{"compound": "BeBPO4F2", "space_group": "Fdd2, No. 43", "method": "r2SCAN0", "calculated min. direct gap [eV]": 9.95, "density [g/cm3]": 2.53, "energy relative to competing phases [meV/atom]": 74}
{"compound": "TiTeF8", "space_group": "Pca21, No. 29", "method": "r2SCAN+rVV10", "formation energy from the elements [eV per atom]": -2.96}
{"compound": "Cu2ZrGeO6", "space_group": "C2/m", "method": "r2SCAN+U", "volume per atom [Å^3/atom]": 12.4}
{"compound": "FeHfNS2", "space_group": "P-3m1, No. 164", "method": "r2SCAN+rVV10", "volume per atom [Å^3/atom]": 16.1}
{"compound": "Ba3WInP4", "space_group": "I4/mcm, No. 140", "method": "r2SCAN", "formation energy from the elements [eV per atom]": -0.71}
{"compound": "HgBeSe2", "space_group": "Pna21, No. 33", "method": "PET-MAD, harmonic, on a structure that the potential relaxed and DFT didn't", "lowest Γ-point optical phonon frequency from a machine-learned potential (negative if imaginary) [cm^-1]": 30, "ω_max(Γ) (MLIP, no LO-TO splitting) [cm^-1]": 510, "minimum phonon frequency over cell-doubling q-points with a machine-learned interatomic potential (negative values denote imaginary frequencies) [cm^-1]": 28, "most negative phonon frequency (MLIP, 0 if no imaginary modes) [cm^-1]": 0, "MLIP maximum phonon frequency [cm^-1]": 522, "mean phonon frequency ⟨ω⟩ (MLIP) [cm^-1]": 206}
{"compound": "famatinite Ga3AlAs4", "method": "r2SCAN", "bulk modulus B0 [GPa]": 73}
{"compound": "NbMn4Ga2C3", "space_group": "R-3m", "method": "r2SCAN", "shear elastic modulus [GPa]": 102, "Young's modulus [GPa]": 254}
{"compound": "YZrIrO6", "space_group": "Pca21, No. 29", "method": "r2SCAN", "maximum on-site magnetic moment [μB]": 0.56, "saturation magnetization [T]": 0.00, "energy of the lowest non-ferromagnetic order relative to the ferromagnetic state [meV per magnetic atom]": -82.2}
{"compound": "TaV2Mo2C3", "space_group": "I4/mmm, No. 139", "method": "PBEsol", "total magnetic moment per atom [Bohr magnetons per atom]": 0.00}
{"compound": "calcite-type chromium(III) borate", "method": "r2SCAN+U", "formation energy from the elements [eV per atom]": -2.55}
{"compound": "Cu2Sn2O5", "space_group": "P-1, No. 2", "method": "r2SCAN+rVV10", "volume per atom [Å^3/atom]": 11.8}